Calculations on Hg2CuTi-type Ti2CoSi with r²SCAN yield a volume per atom of 13.4 Å³/atom.
With rev-vdW-DF2, we obtain for PdNiAuIn (Pmmm) (-2% biaxial strain in the (001) plane) a volume per atom of 15.4 Å³/atom.
Calculations on Sn2SiGe3 (No. 156) with HSE06 yield a density of states within about 0.2 eV of the Fermi energy of 0.020 states/eV per atom.
With r²SCAN, we obtain for La2Zr2O5Te2 (I4/mmm) (at 6 GPa) (remark: without LO-TO splitting) a highest phonon wavenumber at q = 0 (without LO–TO splitting) of 861 cm-1.
Calculations on Cs2H4AsP (No. 44) with LDA yield a bulk modulus B_0 of 18 GPa.
With r²SCAN, we obtain for AlTi5 (P-6m2) (at 10 GPa) a lowest zone-center optical phonon frequency (negative if imaginary) of 83.13 cm-1.
Calculations on Pb2O3 (No. 14) (under 4 GPa) with GGA-PBEsol (remark: doubtful) yield an average electronic part of the relative permittivity of 7.771 and a static refractive index n(0) averaged over directions of 2.788.
Calculations on Mn3WB8 (No. 69) with GGA-PBEsol yield a ν (Hill average) of 0.253, a polycrystalline longitudinal sound velocity of 8.088 km/s, a polycrystalline transverse sound velocity of 4.648 km/s and a Debye temperature from elastic constants of 775.0 K.
Calculations on R-Nb2O5 (uniaxial strain ∥ [010]: +2%) with r²SCAN yield a calculated E_g^dir of 3.348 eV. In experiments on unstrained Nb2O5 (orthorhombic, Pbam), the band gap is 3.5 eV.
Calculations on Mn2Co3Al (No. 65) with rev-vdW-DF2 yield a density of states within about 0.2 eV of the Fermi energy of 0.477 states/eV per atom, a spin polarization P close to the Fermi level of 84.32 % and a maximum atom-resolved spin moment of 2.673 μB.
Calculations on SiBiSe3 (No. 162) with LDA yield a hole effective mass (harmonic mean over directions) of 0.259 m0, an isotropic shear modulus μ (Hill approximation) of 14.55 GPa, a Young's modulus E in the Hill approximation of 37.57 GPa, an elastic constant C11 of 80.12 GPa and an elastic constant C12 of 31.96 GPa.
With rigid-ion Morse (force field), we obtain for Sr2MnO3 (No. 71) ([010] axis strained by +1%, remaining dimensions unchanged) (remark: doubtful: it relaxed to a cell whose proportions differ from the given one's by over 8%) a strain energy per atom of 0.882 meV atom⁻¹ and a σ (uniaxial, tension positive) of 1.777 GPa.
Calculations on VMoP2 (Pmm2) (3 + 3 superlattice) with r²SCAN yield a bulk resistivity at room temperature of 27.6 μΩ·cm.
With MACE-MPA-0 (machine-learned potential), we obtain for Au5Li (P4/mmm) a volume per atom of 17.3 Å³/atom.
With DD-r2SCANH, we obtain for orthorhombic Cd2SnO4 (under biaxial strain of +2.4% in the (100) plane) a calculated bandgap of 2.70 eV.
Calculations on TiAgF6 (P-1) (+0.5% biaxial strain in the (001) plane) with HSE06 (remark: without LO-TO splitting) yield a highest phonon wavenumber at q = 0 (without LO–TO splitting) of 657 cm-1.
Calculations on CeSn3O8 (No. 221) with MACE-MPA-0 (machine-learned potential) yield a ΔH_f of -2.03 eV per atom.
Calculations on RaSnCl5F (No. 8) with HSEsol yield a calculated bandgap of 3.81 eV.
Calculations on NaNCO (No. 160) (under 5 GPa) with r2SCAN+rVV10 yield an electron effective mass m* of 0.60 m0.
Calculations on HgGaSbTe (R3m) with ωB97X yield a calculated bandgap of 3.89 eV.
With LDA, we obtain for Pd3Hf (No. 221) (remark: doubtful: the average over energy may be far from the value at the Fermi level itself, and can even change the other way) a density of states within about 0.4 eV of the Fermi energy of 0.490 states/eV per atom.
With GGA-PBEsol, we obtain for ordered Zr0.5Ti0.5As (No. 164) (remark: without LO-TO splitting) a highest phonon wavenumber at q = 0 (without LO–TO splitting) of 256 cm-1.
Calculations on TeSeO6 (No. 148) (uniaxial strain ∥ [0001]: +1.2%) with GGA-PBEsol (remark: without LO-TO splitting) yield a highest phonon wavenumber at q = 0 (without LO–TO splitting) of 727 cm-1.
Calculations on Ca3Ga3Si2TaO14 (P321) with HSE06 yield a calculated bandgap of 5.88 eV.